Simulation summary

CsSc3Te4 (space group P-3m1) / DFT-PBEsol / D_calc: 5.46 g/cm^3 / energy relative to the most stable decomposition products: 7 meV per atom / DOS at EF: 0.39 per eV per atom
HgAl4O7 (space group C2/c) / DFT-r2SCAN / D_calc: 4.68 g/cm^3 / energy relative to the most stable decomposition products: 65 meV per atom / cohesive energy (E_coh): 5.65 eV atom⁻¹
Ho14Si4As13 (space group P-3m1) / DFT-r2SCAN / D_calc: 7.80 g/cm^3 / energy relative to the most stable decomposition products: 35 meV per atom / DOS at EF: 0.12 per eV per atom
Ruddlesden–Popper Sr3Ti2O7 (space group I4/mmm) / DFT-r2SCAN / D_calc: 5.04 g/cm^3 / energy relative to the most stable decomposition products: -2 meV per atom / cohesive energy (E_coh): 6.28 eV atom⁻¹
Pd3Ge (space group Pnma) / DFT-r2SCAN / D_calc: 10.73 g/cm^3 / energy relative to the most stable decomposition products: -8 meV per atom / cohesive energy (E_coh): 4.48 eV atom⁻¹ / DOS at EF: 0.19 per eV per atom
W2CoB2 (space group Immm) / DFT-r2SCAN / D_calc: 14.65 g/cm^3 / cohesive energy (E_coh): 7.03 eV atom⁻¹ / DOS at EF: 0.472 per eV per atom
Ge2O3 (space group R-3c) / DFT-r2SCAN / D_calc: 3.80 g/cm^3 / energy relative to the most stable decomposition products: 129 meV per atom / cohesive energy (E_coh): 4.76 eV atom⁻¹
Lu4Pd3 (space group I4/mmm) / DFT-r2SCAN / D_calc: 11.23 g/cm^3 / energy relative to the most stable decomposition products: 40 meV per atom / cohesive energy (E_coh): 5.02 eV atom⁻¹ / DOS at EF: 0.67 per eV per atom
Ac3Cu4Si4 (space group I4/mmm) / DFT-r2SCAN / D_calc: 7.63 g/cm^3 / cohesive energy (E_coh): 4.57 eV atom⁻¹ / DOS at EF: 0.174 per eV per atom
Tb6Zr6N11 (space group C2/m) / DFT-r2SCAN / D_calc: 8.53 g/cm^3 / energy relative to the most stable decomposition products: 20 meV per atom / DOS at EF: 0.20 per eV per atom
ZrAu (space group P4/nmm) / DFT (LDA) / D_calc: 12.68 g/cm^3 / energy relative to the most stable decomposition products: 10 meV per atom / DOS at EF: 0.52 per eV per atom
ScCuSb (space group P-6m2) / DFT-r2SCAN / D_calc: 6.35 g/cm^3 / cohesive energy (E_coh): 4.11 eV atom⁻¹ / DOS at EF: 0.396 per eV per atom
LuGaF6 (space group R-3) / DFT-r2SCAN / D_calc: 5.15 g/cm^3 / energy relative to the most stable decomposition products: 27 meV per atom / cohesive energy (E_coh): 5.18 eV atom⁻¹
Cu(HSO4)2 (space group P21/c) / r2SCAN+U+rVV10 / D_calc: 3.08 g/cm^3
Cu2CdGeTeS3 (space group Cm) / r2SCAN+rVV10 / D_calc: 5.18 g/cm^3 / energy relative to the most stable decomposition products: 40 meV per atom / cohesive energy (E_coh): 3.57 eV atom⁻¹
Cu9O8(O2) (space group P-1) / r2SCAN+U+rVV10 / D_calc: 6.16 g/cm^3 / energy relative to the most stable decomposition products: 75 meV per atom
Cs3Li2CuTe3 (space group P-1) / r2SCAN+rVV10 / D_calc: 4.62 g/cm^3 / energy relative to the most stable decomposition products: 17 meV per atom / cohesive energy (E_coh): 2.99 eV atom⁻¹
SrLa2Al2TiO9 (space group P63/mmc) / DFT-r2SCAN / D_calc: 5.92 g/cm^3 / cohesive energy (E_coh): 6.65 eV atom⁻¹
ScSeS (space group P-1) / DFT-r2SCAN / D_calc: 4.02 g/cm^3 / energy relative to the most stable decomposition products: 67 meV per atom / cohesive energy (E_coh): 4.87 eV atom⁻¹
Ba4As2Te (space group I-42d) / r2SCAN+rVV10 / D_calc: 5.35 g/cm^3 / energy relative to the most stable decomposition products: -43 meV per atom / cohesive energy (E_coh): 4.12 eV atom⁻¹
CsAlTe2 (space group I-42d) / r2SCAN+rVV10 / D_calc: 4.44 g/cm^3 / energy relative to the most stable decomposition products: 64 meV per atom / cohesive energy (E_coh): 3.33 eV atom⁻¹
RuPtAs (space group Fm-3m) / r2SCAN+rVV10 / D_calc: 13.00 g/cm^3 / cohesive energy (E_coh): 5.49 eV atom⁻¹ / DOS at EF: 0.33 per eV per atom
AlRhO2 (space group R-3m) / DFT-r2SCAN / D_calc: 6.69 g/cm^3 / energy relative to the most stable decomposition products: 93 meV per atom / cohesive energy (E_coh): 5.84 eV atom⁻¹ / DOS at EF: 0.48 per eV per atom
InGaS3 (space group P3c1) / r2SCAN+rVV10 / D_calc: 4.09 g/cm^3 / energy relative to the most stable decomposition products: 34 meV per atom / cohesive energy (E_coh): 3.75 eV atom⁻¹